DFT results

When the (10-10) surface plane of hexagonal Cd(OH)Cl [P63mc] is calculated with HSE06, as a correction to r²SCAN+rVV10, the HSE06 ionization potential is 8.41 eV and the E_vac − E_CBM (HSE06, most stable face) is 4.35 eV. When Mg3Te2I2 [P-3m1] is calculated with G0W0 with spin-orbit coupling, the theoretical band gap is 2.93 eV. We ran r²SCAN+rVV10 on tetragonal Ag2SnBr4 [I4/mmm] and found that its mass per unit volume is 5.60 g/cm3, its energy relative to competing phases is 41 meV/atom and its cohesion energy is 2.81 eV atom⁻¹. When tetragonal La4Au2Bi [I-42d] is calculated with r²SCAN+rVV10, the volume is 31.0 Å3/atom.